According to DD-PBE0 on HSE06 geometries, Zr on Al's site in wurtzite AlN (space group P63mc) (charge -1, spin 1, about C3v symmetry, nucleus: N with 3 Al at 1.85 Å and 1 Zr at 2.34 Å, 2.34 Å from the atom with the most spin) has a ¹⁴N isotropic hyperfine coupling constant of -2.09 MHz, an axial part b of the ¹⁴N hyperfine interaction (A∥ = a<sub>iso</sub> + 2b) of -0.53 MHz, a ¹⁴N nuclear quadrupole coupling constant of -0.07 MHz and a ∫(ρ↑ − ρ↓) dV over the atom's Voronoi cell of 0.066 electrons.